DFT results

Formula & Symmetry & Theory & Theoretical direct gap Eg^dir [eV] \\
\hline
Cs2As3 & Fmmm & HSE & 1.00 \\